Computed values

## 4H-SiC:N (P63mc, [N] = 1.0×10²¹ cm⁻³, 2.08% of C sites), r2SCAN cell dimensions of the dopant-free crystal, periodic neutral dopants, k site 4-fold coordinated by Si, local point group 3m, spin-orbit effects excluded
LAK on r2SCAN geometries results
remark: not checked against measurements; another form is close in energy, and other methods may prefer it
band velocity relative to the undoped band's (corrected for the array's band folding, at the Fermi surface): 1.02
spectral weight kept by the unfolded band (at the Fermi surface): 98 %
share of the band on N (at the Fermi surface): 3.0 %
share of the band on the replaced atom before doping (at the Fermi surface): 0.9 %

## Ge-doped 4H-SiC (P6₃mc, 1.56% of Si sites substituted, 7.6×10²⁰ cm⁻³), periodically repeated neutral dopants, h site coordinated by 4 C, r2SCAN lattice constants of the pristine host, site symmetry 3m, no SOC
HSE06 on r2SCAN geometries results
remark: not checked against measurements; another form is close in energy, and other methods may prefer it
band velocity relative to the undoped band's (corrected for the array's band folding, conduction band, at the level that one electron per dopant would reach): 1
spectral weight kept by the unfolded band (conduction band, at the level that one electron per dopant would reach): 99 %
share of the band on Ge (conduction band, at the level that one electron per dopant would reach): 1.2 %
share of the band on the replaced atom before doping (conduction band, at the level that one electron per dopant would reach): 1.1 %